{"formula": "melt-quenched amorphous InGaZnO4 (quench rate 270 K/ps)", "case": "Ga atom (bonded to 5 O; 3.12 Å from the defect) at interstitial H (charge -1; as a hydroxyl; nearest metals In at 2.6 Å, In at 2.7 Å, Ga at 2.8 Å, In at 2.8 Å and In at 3.0 Å)", "xc": "DFT-r2SCAN", "remark": "not checked against measurements; a learned potential made the glass; metals trap two of the electrons, and in HSE06 such forms are almost never as stable as charge +1; includes a lasting rearrangement of the glass; without the cell's charged background, about 0.2 eV higher per unit of positive charge; with the core hole its sign may differ", "initial-state Ga 1s core-level binding energy shift relative to the Ga average in the defect-free film [eV]": 0.10, "initial-state gallium 1s core-electron binding energy minus that of the same atom without the defect [eV]": 0.21}
{"formula": "amorphous Ga2O3", "case": "Ga atom (bonded to 4 O; 2.56 Å from the defect) at interstitial H (charge -1; as H on metal; nearest metals Ga at 1.6 Å, Ga at 2.3 Å, Ga at 2.6 Å, Ga at 2.7 Å and Ga at 3.1 Å)", "xc": "DFT-r2SCAN", "remark": "not checked against measurements; a learned potential made the glass; usually not the lowest form at this charge; includes a lasting rearrangement of the glass; without the cell's charged background, about 0.2 eV higher per unit of positive charge; with the core hole its sign may differ", "initial-state Ga 1s core-level binding energy shift relative to the Ga average in the defect-free film [eV]": 0.10, "initial-state gallium 1s core-electron binding energy minus that of the same atom without the defect [eV]": 0.20}
{"formula": "amorphous In-Ga-Zn-O (In:Ga:Zn = 1:3:2)", "case": "Ga atom (neighbours O at 1.87, 1.89 and 1.90 Å; H at 1.56 Å; nearest metal Ga at 2.93 Å; 1.56 Å from the defect) at an O vacancy holding two H (charge +2; as one H on metal and a hydroxyl; the missing O was bonded to 1 In, 1 Ga and 2 Zn; nearest metals Ga at 1.7 Å, Zn at 2.1 Å, Zn at 2.3 Å, In at 2.8 Å and Ga at 3.5 Å)", "xc": "DFT-r2SCAN", "remark": "not checked against measurements; a learned potential made the glass; without the cell's charged background, about 0.2 eV higher per unit of positive charge; with the core hole its sign may differ", "initial-state Ga 1s core-level binding energy shift relative to the Ga average in the defect-free film [eV]": 0.93, "initial-state gallium 1s core-electron binding energy minus that of the same atom without the defect [eV]": 0.35}
{"formula": "amorphous In-Ga-O with In:Ga = 1:1", "case": "Ga atom (bonded to 4 O; 3.97 Å from the defect) at an O vacancy holding two H (charge 0; as two H on metals; the missing O was bonded to 1 In and 2 Ga; nearest metals Ga at 1.9 Å, Ga at 2.0 Å, In at 2.2 Å, In at 3.2 Å and Ga at 3.2 Å)", "xc": "DFT-r2SCAN", "remark": "not checked against measurements; a learned potential made the glass; with the core hole its sign may differ", "initial-state Ga 1s core-level binding energy shift relative to the Ga average in the defect-free film [eV]": -0.04, "initial-state gallium 1s core-electron binding energy minus that of the same atom without the defect [eV]": 0.02}
{"formula": "amorphous In-Ga-Zn-O (In:Ga:Zn = 2:1:2)", "case": "Ga atom (bonded to 4 O; to 5 O without the defect; 2.97 Å from the defect) at interstitial H (charge -1; as H on metal; nearest metals Zn at 1.8 Å, In at 1.8 Å, Zn at 3.0 Å, Ga at 3.0 Å and In at 3.0 Å)", "xc": "DFT-r2SCAN", "remark": "not checked against measurements; a learned potential made the glass; usually not the lowest form at this charge; includes a lasting rearrangement of the glass; without the cell's charged background, about 0.2 eV higher per unit of positive charge; with the core hole its sign may differ", "initial-state Ga 1s core-level binding energy shift relative to the Ga average in the defect-free film [eV]": 0.26, "initial-state gallium 1s core-electron binding energy minus that of the same atom without the defect [eV]": 0.16}
{"formula": "amorphous In-Ga-O with In:Ga = 1:5", "case": "Ga atom (bonded to 5 O; 2.83 Å from the defect) at interstitial H (charge -1; as a hydroxyl; nearest metals Ga at 2.6 Å, Ga at 2.6 Å, Ga at 2.7 Å, Ga at 2.8 Å and Ga at 2.8 Å)", "xc": "DFT-r2SCAN", "remark": "not checked against measurements; a learned potential made the glass; metals trap two of the electrons, and in HSE06 such forms are almost never as stable as charge +1; includes a lasting rearrangement of the glass; without the cell's charged background, about 0.2 eV higher per unit of positive charge; with the core hole its sign may differ", "initial-state Ga 1s core-level binding energy shift relative to the Ga average in the defect-free film [eV]": 0.02, "initial-state gallium 1s core-electron binding energy minus that of the same atom without the defect [eV]": -0.03}
{"formula": "amorphous In-Ga-Zn-O (In:Ga:Zn = 5:1:3)", "case": "Ga atom (bonded to 4 O; 3.77 Å from the defect) at an O vacancy (charge +2; the missing O was bonded to 2 In, 1 Ga and 1 Zn; nearest metals In at 2.3 Å, In at 2.3 Å, Zn at 2.5 Å, Ga at 2.9 Å and In at 3.3 Å)", "xc": "DFT-r2SCAN", "remark": "not checked against measurements; a learned potential made the glass; the structure isn't a minimum in HSE06; includes a lasting rearrangement of the glass; without the cell's charged background, about 0.2 eV higher per unit of positive charge; with the core hole its sign may differ", "initial-state Ga 1s core-level binding energy shift relative to the Ga average in the defect-free film [eV]": 0.18, "initial-state gallium 1s core-electron binding energy minus that of the same atom without the defect [eV]": -0.13}
{"formula": "amorphous In-Ga-Zn-O (In:Ga:Zn = 3:1:2)", "case": "Ga atom (with a share of the trapped electrons; neighbours O at 1.86, 1.88 and 1.97 Å; nearest metal In at 2.61 Å; 4.73 Å from the defect) at interstitial H (charge -1; as a hydroxyl; nearest metals In at 2.3 Å, In at 2.4 Å, In at 2.4 Å, In at 2.8 Å and In at 2.9 Å)", "xc": "DFT-r2SCAN", "remark": "not checked against measurements; a learned potential made the glass; it may ionize in a larger cell; metals trap two of the electrons, and in HSE06 such forms are almost never as stable as charge +1; without the cell's charged background, about 0.2 eV higher per unit of positive charge; with the core hole its sign may differ", "initial-state Ga 1s core-level binding energy shift relative to the Ga average in the defect-free film [eV]": 0.13, "initial-state gallium 1s core-electron binding energy minus that of the same atom without the defect [eV]": 0.13}
{"formula": "amorphous In-Ga-Zn oxide (In:Ga:Zn = 3:1:1)", "case": "Ga atom (bonded to 4 O; 3.58 Å from the defect) at an O vacancy (charge +2; the missing O was bonded to 2 In and 2 Zn; nearest metals Zn at 2.2 Å, Zn at 2.7 Å, In at 2.9 Å, Ga at 3.1 Å and Ga at 3.1 Å)", "xc": "DFT-r2SCAN", "remark": "not checked against measurements; a learned potential made the glass; without the cell's charged background, about 0.2 eV higher per unit of positive charge; with the core hole its sign may differ", "initial-state Ga 1s core-level binding energy shift relative to the Ga average in the defect-free film [eV]": -0.11, "initial-state gallium 1s core-electron binding energy minus that of the same atom without the defect [eV]": -0.22}
{"formula": "amorphous In-Ga-Zn-O (In:Ga:Zn = 1:2:1)", "case": "Ga atom (bonded to 5 O; 3.51 Å from the defect) at an O vacancy holding one H (charge +1; as H on metal; the missing O was bonded to 1 In and 2 Ga; nearest metals Ga at 1.8 Å, In at 1.9 Å, Ga at 2.2 Å, Ga at 3.6 Å and Ga at 3.7 Å)", "xc": "DFT-r2SCAN", "remark": "not checked against measurements; a learned potential made the glass; includes a lasting rearrangement of the glass; without the cell's charged background, about 0.2 eV higher per unit of positive charge; with the core hole its sign may differ", "initial-state Ga 1s core-level binding energy shift relative to the Ga average in the defect-free film [eV]": -0.29, "initial-state gallium 1s core-electron binding energy minus that of the same atom without the defect [eV]": 0.00}
{"formula": "amorphous Ga-Zn-O with Ga:Zn = 2:1", "case": "Ga atom (bonded to 5 O; 3.55 Å from the defect) at interstitial H (charge -1; as a hydroxyl; nearest metals Zn at 2.4 Å, Zn at 2.5 Å, Zn at 2.6 Å, Zn at 2.8 Å and Ga at 2.8 Å)", "xc": "DFT-r2SCAN", "remark": "not checked against measurements; a learned potential made the glass; metals trap two of the electrons, and in HSE06 such forms are almost never as stable as charge +1; includes a lasting rearrangement of the glass; without the cell's charged background, about 0.2 eV higher per unit of positive charge; with the core hole its sign may differ", "initial-state Ga 1s core-level binding energy shift relative to the Ga average in the defect-free film [eV]": -0.53, "initial-state gallium 1s core-electron binding energy minus that of the same atom without the defect [eV]": -0.10}
{"formula": "amorphous In-Ga-Zn-O (In:Ga:Zn = 1:4:1)", "case": "Ga atom (bonded to 4 O; 2.57 Å from the defect) at interstitial H (charge +1; as a hydroxyl; nearest metals In at 2.4 Å, Ga at 2.5 Å, Ga at 2.6 Å, Ga at 2.8 Å and Ga at 3.0 Å)", "xc": "DFT-r2SCAN", "remark": "not checked against measurements; a learned potential made the glass; without the cell's charged background, about 0.2 eV higher per unit of positive charge; with the core hole its sign may differ", "initial-state Ga 1s core-level binding energy shift relative to the Ga average in the defect-free film [eV]": 0.06, "initial-state gallium 1s core-electron binding energy minus that of the same atom without the defect [eV]": 0.10}
{"formula": "amorphous In-Ga-O with In:Ga = 1:2", "case": "Ga atom (bonded to 4 O; 3.98 Å from the defect) at an O vacancy (charge 0; the missing O was bonded to 4 Ga; nearest metals Ga at 1.8 Å, Ga at 2.1 Å, Ga at 2.3 Å, Ga at 2.3 Å and Ga at 3.2 Å)", "xc": "DFT-r2SCAN", "remark": "not checked against measurements; a learned potential made the glass; with the core hole its sign may differ", "initial-state Ga 1s core-level binding energy shift relative to the Ga average in the defect-free film [eV]": 0.23, "initial-state gallium 1s core-electron binding energy minus that of the same atom without the defect [eV]": 0.24}
{"formula": "amorphous In-Ga-Zn-O (In:Ga:Zn = 10:1:1)", "case": "Ga atom (bonded to 4 O; 2.39 Å from the defect) at interstitial H (charge -1; as a hydroxyl; nearest metals Ga at 2.4 Å, In at 2.8 Å, In at 3.0 Å, In at 3.1 Å and In at 3.1 Å)", "xc": "DFT-r2SCAN", "remark": "not checked against measurements; a learned potential made the glass; metals trap two of the electrons, and in HSE06 such forms are almost never as stable as charge +1; includes a lasting rearrangement of the glass; without the cell's charged background, about 0.2 eV higher per unit of positive charge; with the core hole its sign may differ", "initial-state Ga 1s core-level binding energy shift relative to the Ga average in the defect-free film [eV]": 0.58, "initial-state gallium 1s core-electron binding energy minus that of the same atom without the defect [eV]": 0.43}
{"formula": "amorphous In-Ga-Zn-O (In:Ga:Zn = 5:1:6)", "case": "Ga atom (bonded to 4 O; 2.67 Å from the defect) at an O vacancy (charge +2; the missing O was bonded to 1 In, 1 Ga and 1 Zn; nearest metals Zn at 2.4 Å, Ga at 2.7 Å, In at 2.8 Å, Zn at 3.2 Å and Zn at 3.3 Å)", "xc": "DFT-r2SCAN", "remark": "not checked against measurements; a learned potential made the glass; without the cell's charged background, about 0.2 eV higher per unit of positive charge; with the core hole its sign may differ", "initial-state Ga 1s core-level binding energy shift relative to the Ga average in the defect-free film [eV]": -0.08, "initial-state gallium 1s core-electron binding energy minus that of the same atom without the defect [eV]": 0.04}